DFT results

With transition-state theory on PBEsol with r²SCAN+rVV10's prefactor, we obtain for an isolated Cu adatom on Cu(100) with in-surface Zr at a concentration of 1/4 ML (remark: not checked against measurements; the adatom is metastable, as it's lower once it enters or rearranges the surface; the adatom is partly embedded, or the surface buckles under it; the added element's arrangement is assumed) a jump rate per path along the easiest diffusion direction at 25 °C of 210 s⁻¹, a jump rate per path along the easiest diffusion direction at 100 °C of 27000 s⁻¹, a jump rate per path along the easiest diffusion direction at 250 °C of 7e+06 s⁻¹ and a jump rate per path along the easiest diffusion direction at 400 °C of 1.5e+08 s⁻¹.

With transition-state theory on r²SCAN+rVV10, we obtain for a Bi monomer on Ir(111) (remark: this method missed its lab check on barriers) a jump rate per path along the easiest diffusion direction at 25 °C of 4.8e+07 s⁻¹, a jump rate per path along the easiest diffusion direction at 100 °C of 3.9e+08 s⁻¹, a jump rate per path along the easiest diffusion direction at 250 °C of 4.2e+09 s⁻¹ and a jump rate per path along the easiest diffusion direction at 400 °C of 1.5e+10 s⁻¹.